Computed values

trigonal W2Ta [P-3m1, trigonal], (10-10) facet, 11.8 Å thin film by PBEsol → density of states within about 0.2 eV of the Fermi level 0.676 states/eV per atom